Q: What does r2SCAN+rVV10 give for a slab model of the orthorhombic Pca21 HfO2 (001) surface (free-standing, 6 cation layers) (polar axis c, at +1.5% biaxial strain, with 1 × (OH⁻ added on the positive face and H⁺ added on the negative face) per 27 Å² cell) (remark: not checked against measurements)?
A: The average cation–OH bond length for 2-fold coordinated OH on the negative polar surface is 2.18 Å and the average Bader charge q_B of OH bridging 2 cations on the negatively polarised face is -0.67 e.

Q: What does r2SCAN+rVV10 + transition-state theory with a kT/h prefactor give for an O dangling bond (backed by one Si) near the interface of SiO2 on Si0.75Ge0.25(001) strained to Si (5.3 Å into the amorphous SiO2 from interface 1, total charge 0, reaction: O-H + H′2 → O-H′ + HH′) (remark: one path at one site in one model; the reactants have a lower arrangement; the same calculation in HSE06 missed its lab check)?
A: The log10 of the zero-point-energy-corrected forward reaction frequency in Hz (s⁻¹) at 125 °C is -20.8 and the log10 of the zero-point-energy-corrected forward reaction frequency in Hz (s⁻¹) at 400 °C is -6.8.